MgO [Fm-3m], H_i-H_i pair, charge +1, spin 1/2, about D2h symmetry, nucleus: Mg with 6 O at 2.06 to 2.14 Å and 1 H at 2.31 Å, 2.14 Å from the atom with the most spin, mean of 4 alike
functional: HSE06 hybrid DFT
remark: this charge is never the stable one; the isotropic part lacks core polarization
²⁵Mg A-tensor eigenvalue closest to zero: 0.68 MHz
²⁵Mg A-tensor eigenvalue ranked second by absolute value: 1.08 MHz
principal value of A(²⁵Mg) with the greatest magnitude: 1.18 MHz